First-principles data

r2SCAN meta-GGA predicts that YTaFe2 in P4/mmm has a nearest-neighbour Fe–Fe distance of 2.52 Å, a NN Ta–Fe separation of 2.63 Å and a NN Y–Fe separation of 3.10 Å. r2SCAN meta-GGA gives La3Mg2Pd4 in C2/m a NN Mg–Pd separation of 2.68 Å and a NN La–Pd separation of 2.93 Å. r2SCAN meta-GGA gives Cr2Ni3Rh4 in C2/m a nearest-neighbour Rh–Rh distance of 2.56 Å, a NN Ni–Rh separation of 2.57 Å and a NN Cr–Rh separation of 2.58 Å. r2SCAN meta-GGA predicts that Y5Ru4Cu in P4/mmm has a NN Y–Ru separation of 2.88 Å and a NN Y–Cu separation of 3.02 Å. r2SCAN meta-GGA gives BaMg3Ni in Pm-3m a NN Mg–Ni separation of 2.53 Å and a NN Ba–Mg separation of 3.58 Å. r²SCAN+U gives Ce3CmZr4O14 in R-3m a NN Zr–O separation of 2.09 Å, a minimum Cm–O interatomic distance of 2.31 Å and a NN Ce–O separation of 2.33 Å. r2SCAN meta-GGA predicts that Ba3Pt2Zn3 in Cmcm has a NN Pt–Zn separation of 2.59 Å, a NN Ba–Zn separation of 3.27 Å and a NN Ba–Pt separation of 3.32 Å. r2SCAN meta-GGA gives SrScIn in P63/mmc a NN Sc–In separation of 3.05 Å and a NN Sr–Sc separation of 3.57 Å. r²SCAN+rVV10 gives C12H11N5O in P21 a NN H–N separation of 1.01 Å, a NN C–H separation of 1.08 Å, a NN C–N separation of 1.16 Å, a NN O–N separation of 1.38 Å and a nearest-neighbour C–C distance of 1.39 Å. r2SCAN meta-GGA gives Cr2Th3N6 in I4/mmm a NN Cr–N separation of 1.94 Å and a NN Th–N separation of 2.33 Å. r2SCAN meta-GGA gives EuMo2Ge2N in P4/mmm a NN Mo–N separation of 2.08 Å, a nearest-neighbour Ge–Ge distance of 2.44 Å and a NN Eu–N separation of 2.85 Å. r²SCAN+rVV10 gives NbRuTe in R-3m a NN Ru–Nb separation of 2.42 Å and a NN Ru–Te separation of 2.75 Å. r2SCAN meta-GGA predicts that Ta2Nb5Au in I4/mmm has a NN Nb–Au separation of 2.85 Å, a nearest-neighbour Nb–Nb distance of 2.85 Å and a NN Ta–Nb separation of 2.85 Å. r²SCAN+U predicts that Ba5Y8Co4O21 in I4/m has a NN Co–O separation of 2.00 Å, a NN Y–O separation of 2.28 Å and a NN Ba–O separation of 2.67 Å. r²SCAN+rVV10 gives Ca2HgBr6 in C2/m a NN Hg–Br separation of 2.84 Å and a NN Ca–Br separation of 2.88 Å. r²SCAN+rVV10 gives C14H12Cl6Si2 in P-1 a NN C–H separation of 1.08 Å, a nearest-neighbour C–C distance of 1.39 Å, a NN Si–C separation of 1.88 Å and a NN Si–Cl separation of 2.04 Å.